Simulation summary

compound & space group & case & functional & c$_{44}$ [GPa] & isotropic Poisson ratio (VRH) & longitudinal sound speed in the polycrystalline material [km/s] & polycrystalline transverse sound velocity [km/s] & θ$_{D}$^el [K] \\
\hline
calcium titanium oxide (Ca$_{2}$TiO$_{4}$) & #91 & - & SevenNet-l3i5 (machine-learned potential) & 60.32 & 0.341 & 7.037 & 3.457 & 480.9 \\
potassium scandium telluride (KScTe$_{4}$) & #125 & - & PET-OMat-S (machine-learned potential) & 9.93 & 0.256 & 3.142 & 1.798 & 185.6 \\
RePt3 & P63/mmc & - & HSE06 & 94.49 & 0.335 & 4.686 & 2.335 & 317.0 \\
chromium titanium molybdenum nitride (CrTi$_{5}$MoN$_{7}$) & #160 & - & PET-OMat-S (machine-learned potential) & 155.9 & 0.292 & 8.638 & 4.678 & 732.4 \\
Al9Ga3N2 & P-3m1 & - & SevenNet-l3i5 (machine-learned potential) & 17.82 & 0.363 & 4.766 & 2.212 & 298.9 \\
vanadium gallium silicide (V$_{2}$GaSi) & #194 & - & PET-OMAD-S (machine-learned potential) & 144.8 & 0.267 & 6.291 & 3.548 & 480.1 \\
cesium gold oxide (CsAuO) & #139 & - & PET-OMAD-S (machine-learned potential) & 5.21 & 0.333 & 2.299 & 1.149 & 129.7 \\
intermetallic IrCo$_{4}$Pt$_{2}$ & #160 & - & MACE-MPA-0 (machine-learned potential) & 91.94 & 0.298 & 5.180 & 2.780 & 391.1 \\
cesium potassium phosphide (CsK$_{5}$P$_{2}$) & #156 & on the lattice of RbK5P2 & PET-OMat-S (machine-learned potential) & 5.24 & 0.333 & 3.147 & 1.575 & 157.6 \\
intermetallic Fe$_{5}$Co$_{2}$Ni & #139 & - & PET-OMat-S (machine-learned potential) & 118.4 & 0.315 & 5.676 & 2.948 & 434.9 \\
titanium niobium germanide (TiNb$_{2}$Ge$_{2}$) & #127 & - & PET-OMat-S (machine-learned potential) & 112.2 & 0.260 & 6.205 & 3.533 & 457.3 \\
calcium tungsten selenide (CaWSe$_{4}$) & #88 & - & PET-MAD-S 1.6 (machine-learned potential) & 12.18 & 0.336 & 3.227 & 1.604 & 177.6 \\
SrAg2F8 & I422 & - & PET-MAD-S 1.6 (machine-learned potential) & 10.13 & 0.349 & 3.255 & 1.566 & 208.0 \\
intermetallic Ti$_{7}$Cr$_{6}$ & #166 & - & SevenNet-l3i5 (machine-learned potential) & 24.24 & 0.406 & 6.044 & 2.403 & 332.6 \\
titanium bismuth aluminum oxide (TiBi$_{2}$AlO$_{6}$) & #146 & - & MACE-MPA-0 (machine-learned potential) & 40.05 & 0.334 & 4.590 & 2.292 & 333.9 \\
Mo3Rh2Cu3 & R32 & - & MACE-MPA-0 (machine-learned potential) & 79.28 & 0.355 & 5.649 & 2.680 & 370.1 \\